First-principles data

Calculations on the (010) surface plane of Ti3Ru in Cmcm (4.4-Å-thick slab) with SevenNet-0 (machine-learned potential) yield a surface energy per unit area of 1.48 J m⁻².
With vdW-DF2, we obtain for the (010) surface plane of AgH3NBr in P21/m (11.8-Å-thick slab) (remark: doubtful: it includes the strain energy of another functional's geometry) a surface energy per unit area of 0.16 J m⁻².
With PET-OMAD-S (machine-learned potential), we obtain for the (10-10) surface plane of Ba2SrAu6 in P6/mmm (21.4-Å-thick slab) a surface energy per unit area of 0.71 J m⁻².
With vdW-DF2, we obtain for the (001) surface of La4RuAu in C2/c (12.2 Å film) (remark: doubtful: it includes the strain energy of another functional's geometry) a surface energy per unit area of 0.95 J m⁻².
With MACE-MPA-0+D3(BJ) (machine-learned potential), we obtain for the (100) surface plane of RbAgO2 in Cmcm (9.3-Å-thick slab) a surface energy per unit area of 0.35 J m⁻².
With MACE-MPA-0 (machine-learned potential), we obtain for the (110) surface plane of Ag9Cu in P4/mmm (4.1-Å-thick slab) a surface energy per unit area of 0.83 J m⁻².
With GAM, we obtain for the (100) surface plane of Nb5In2 in C2/m (9.9-Å-thick slab) (remark: doubtful: it includes the strain energy of another functional's geometry) a surface energy per unit area of 2.42 J m⁻².
With HSE06 hybrid DFT, we obtain for the (100) surface plane of Au5Ag in Cmmm (12.4-Å-thick slab) (remark: doubtful: it includes the strain energy of another functional's geometry) a surface energy per unit area of 0.95 J m⁻².
Calculations on the (110) surface plane of titanium monoselenide in Pnma (7.5-Å-thick slab) with DFT (PBEsol) yield a surface energy per unit area of 1.33 J m⁻².
Calculations on the (100) surface plane of Sc2MoSi2 in P4/mbm (6.7-Å-thick slab) with DFT (PBEsol) yield a surface energy per unit area of 2.41 J m⁻².
Calculations on the (11-20) surface of Na2ScO6I in R-3 (5.5 Å film) with r2SCAN meta-GGA yield a surface energy per unit area of 1.28 J m⁻².
With r2SCAN meta-GGA, we obtain for the (110) surface plane of Ir8In in I4/mmm (11.6-Å-thick slab) a surface energy per unit area of 3.11 J m⁻².
Calculations on the (11-20) surface of CaAuSb in P63mc (7.0 Å film) with AM05 yield a surface energy per unit area of 0.85 J m⁻².
Calculations on the (11-20) surface of YInSnBr6 in P312 (14.8 Å film) with SOGGA (remark: doubtful: it includes the strain energy of another functional's geometry) yield a surface energy per unit area of 0.19 J m⁻².
With r2SCAN+D4, we obtain for the (10-11) surface plane of Ag2Cu2In in R-3m (10.0-Å-thick slab) (remark: doubtful: it includes the strain energy of another functional's geometry) a surface energy per unit area of 0.72 J m⁻².
Calculations on the (010) surface plane of Sc4BBrCl4 in C2/m (5.3-Å-thick slab) with r2SCAN meta-GGA yield a surface energy per unit area of 1.02 J m⁻².
With HSE12s, we obtain for the (100) surface of PtAl3 in Pnma (10.2 Å film) (remark: doubtful: it includes the strain energy of another functional's geometry) a surface energy per unit area of 1.64 J m⁻².
Calculations on the (110) surface plane of VMo3 in Fm-3m (4.4-Å-thick slab) with r2SCAN+SOC yield a surface energy per unit area of 3.01 J m⁻².
Calculations on the (001) surface of RuZnO4 in P2/c (10.0 Å film) with DFT-LDA (remark: doubtful: it includes the strain energy of another functional's geometry) yield a surface energy per unit area of 1.47 J m⁻².
With r2SCAN+SOC, we obtain for the (110) surface plane of AuCu2Zn in Pmmm (8.7-Å-thick slab) (remark: doubtful: it includes the strain energy of another functional's geometry) a surface energy per unit area of 1.15 J m⁻².
Calculations on the (110) surface plane of Ca3Pd2As4 in C2/m (8.1-Å-thick slab) with DFT (PBEsol) yield a surface energy per unit area of 0.86 J m⁻².
With r2SCAN meta-GGA, we obtain for the (010) surface plane of AgZnInTe3 in Cm (8.9-Å-thick slab) a surface energy per unit area of 0.27 J m⁻².
Calculations on the (0001) surface plane of Ti3W4 in R-3m (19.0-Å-thick slab) with BEEF-vdW yield a surface energy per unit area of 3.16 J m⁻².
Calculations on the (010) surface plane of Ca2AgCu2 in C2/c (8.4-Å-thick slab) with DFT (PBEsol) yield a surface energy per unit area of 0.88 J m⁻².
With DFT (PBEsol), we obtain for the (001) surface plane of Sc5ZrRu6 in Immm (20.2-Å-thick slab) a surface energy per unit area of 2.07 J m⁻².
Calculations on the (10-10) surface of Ba2Ag3In6 in P-62m (14.9 Å film) with HSE06 hybrid DFT (remark: doubtful: it includes the strain energy of another functional's geometry) yield a surface energy per unit area of 0.59 J m⁻².
With PET-OMAD-S (machine-learned potential), we obtain for the (001) surface of Pb7Se6Te in C2/m (9.6 Å film) a surface energy per unit area of 0.33 J m⁻².
Calculations on the (10-10) surface plane of IrNi5 in P-62m (15.0-Å-thick slab) with r2SCAN meta-GGA (remark: doubtful: it includes the strain energy of another functional's geometry) yield a surface energy per unit area of 2.28 J m⁻².
Calculations on the (11-20) surface plane of Pb2SnSTe2 in P-3m1 (4.4-Å-thick slab) with DFT-LDA (remark: doubtful: it includes the strain energy of another functional's geometry) yield a surface energy per unit area of 0.33 J m⁻².
With MACE-MPA-0 (machine-learned potential), we obtain for the (010) surface plane of CoZnSn in Ama2 (8.1-Å-thick slab) a surface energy per unit area of 1.15 J m⁻².
With SevenNet-l3i5 (machine-learned potential), we obtain for the (11-20) surface plane of V3CrAl2C2 in P3m1 (4.3-Å-thick slab) a surface energy per unit area of 2.63 J m⁻².
With r2SCAN meta-GGA, we obtain for the (010) surface plane of Bi3SeS3 in P21/m (3.8-Å-thick slab) a surface energy per unit area of 0.19 J m⁻².